Simulation summary

1. SrSeO3 (P2_1/c), point defect H_i: hybrid DFT (HSE06) trap level Et − Ev (+1/−1) 3.35 eV, trap depth Ec − Et (+1/−1) 2.53 eV
2. Th2O(PO4)2 (Cmce), point defect N_O, Wyckoff site 16g, x = 0.17, y = 0.18, z = 0.42, growth conditions minimizing the defect's E_form: r2SCAN with HSE06 band edges formation energy at the VBM for charge state +3 -1.50 eV, formation energy at the VBM for charge state +2 -1.02 eV, formation energy at the VBM for charge state 0 2.43 eV, formation energy at the VBM for charge state -1 4.92 eV
3. K2Mg2AsP (P4mm), interstitial H, in the growth that favours it most: r2SCAN+rVV10 with HSE06 band edges (remark: further charges may be stable) formation energy at the VBM for charge state +1 0.34 eV, formation energy at the VBM for charge state -1 3.22 eV
4. Ba3InGaSn2 (Imm2), (0 0 1) surface plane, Ba termination above Sn and Ga: DFT (r2SCAN) work function φ 1.86 eV
5. rhombohedral B4C (R-3m), N on C's site, site 6c at 0 0 0.11: DD-RSH-CAM trap level Et − Ev (+1/0) 1.53 eV, trap depth Ec − Et (+1/0) 1.14 eV, trap level Et − Ev (0/−1) 2.59 eV, trap depth Ec − Et (0/−1) 0.08 eV
6. Zn4TeSe3 (R3m), point defect V_Te: r2SCAN+rVV10 with HSE06 band edges zero-phonon transition energy for hole capture by the q = -2 defect 1.15 eV, Franck-Condon shift dFC for capture of a hole by a center of charge -2 0.34 eV, average phonon energy ⟨ħω⟩ for hole trapping at a defect of charge -2 22 meV, Huang–Rhys factor (lower bound) for hole capture in the -2 charge state 15.0, classical barrier for nonradiative hole capture in charge state -2 0.49 eV, emission maximum assuming radiative hole capture by a center of charge -2 0.82 eV
7. 9R-BaMnO3 (R-3m), (10-14) surface plane, a half layer of O termination above Mn: r2SCAN+U ESS − EV (filled surface states) 0.33 eV, E_CBM − ESS (lowest unoccupied surface state) 0.15 eV, azimuthally averaged tensile surface stress 0.9 N/m
8. KBH4 (P4_2/nmc), point defect H_i, in equilibrium with the host's decomposition products: r2SCAN with HSE06 band edges E_form (EF at midgap) 2.42 eV
9. Ni0.25Cu0.75WO4 (P2/c), random alloy: r2SCAN+U (remark: The cell didn't keep the structure that is given, since it was strained by 5%, so its values are those of a distorted form) average Ni–O bond length 2.08 Å, average Cu–O bond length 2.10 Å
10. Sr2Ag2SbP (P-6m2), (0001) surface, ending in half a plane of Sr over AgSb: r2SCAN+rVV10 work function φ 1.72 eV
11. RbMoO3(IO3) (Pna2_1), point defect O_i: r2SCAN with HSE06 band edges N_unpaired (q = +2) 2, N_unpaired (q = +1) 1, N_unpaired (q = 0) 0.00, N_unpaired (q = -2) 0.00
12. Cu2GaAlTe4 (I-4), point defect V_Te: hybrid DFT (HSE06) trap level Et − Ev (+2/0) 0.04 eV, trap depth Ec − Et (+2/0) 1.55 eV, trap level Et − Ev (0/−2) 1.06 eV, trap depth Ec − Et (0/−2) 0.53 eV
13. Sc2Rh5AlB2 (P4/mbm), (2 1 0) surface plane, Sc termination above 2 Rh (out of Rh3Al) and Sc: DFT (r2SCAN) work function φ 4.22 eV
14. C38-type MnAlGe, (1 0 1) surface plane, Al termination above Mn: DFT (r2SCAN) displacement of surface aluminum atoms away from the middle of the slab -0.27 Å
15. α-GaN, Zn_Ga-Li_Ga: DFT (r2SCAN) (remark: the host may rearrange around Li_Ga–Zn_Ga(0)) trap level Et − Ev (0/−1) 0.19 eV
16. wurtzite InN (P6_3mc), point defect In_N: hybrid DFT (HSE06) (remark: further charges may be stable) trap level Et − Ev (+4/+3) 0.60 eV, trap depth Ec − Et (+4/+3) 0.07 eV, trap level Et − Ev (+3/+2) 0.63 eV, trap depth Ec − Et (+3/+2) 0.04 eV, trap level Et − Ev (+2/+1) 0.66 eV, trap depth Ec − Et (+2/+1) 0.02 eV
17. AuV2S4 (Imm2), (0 3 1) surface plane, S termination above S and V and, on the other side, V termination above S and Au: DFT (r2SCAN) average surface formation energy 0.79 J/m², mean tensile surface stress averaged over in-plane directions 1.0 N/m
18. Y0.625Gd0.375TaO4 (C2/c), disordered solid solution: DFT (r2SCAN) formation energy -3.54 eV/atom
19. Zr3Sn2Se8 (C2/m), point defect Al_Zr, 2a site (0, 0, 0), most favorable growth conditions for the defect: r2SCAN+rVV10 with HSE06 band edges E_form (EF at midgap) 0.16 eV
20. Rb2Ag4S3 (C2/m), point defect Ba_Rb, 4i site, fractional coordinates 0.31, 0, 0.16, growth regime where this defect forms most readily: r2SCAN with HSE06 band edges E_form (EF at midgap) 0.63 eV
21. SrSc3(BO3)4 (R32), (10-11) surface, ending in O over O and B: DFT (r2SCAN) work function φ 6.23 eV
22. BaSF (C2/m), self-trapped electron: DFT (r2SCAN) trapping energy 1.67 eV, depth of the level below the bottom of the conduction band 3.21 eV, lattice deformation energy 1.54 eV, barrier height for site-to-site hopping 0.76 eV
23. Y9Al3O2 (P-3m1), (10-10) surface, ending in YAl over 2 Y and, on the other side, ending in 2 Y over YAlO, 2 Y and YAlO: DFT (r2SCAN) average surface formation energy 1.21 J/m², mean tensile surface stress averaged over in-plane directions 1.1 N/m
24. Mg2Al4Si5O18 (Cccm), P on Si's site, site 4a at 0 0 0.25: r2SCAN with HSE06 band edges zero-phonon transition energy for hole capture by the q = -1 defect 5.32 eV, Franck-Condon shift dFC for capture of a hole by a center of charge -1 1.83 eV, average phonon energy ⟨ħω⟩ for hole trapping at a defect of charge -1 74 meV, Huang–Rhys factor (lower bound) for hole capture in the -1 charge state 24.7, classical barrier for nonradiative hole capture in charge state -1 1.66 eV, emission maximum assuming radiative hole capture by a center of charge -1 3.49 eV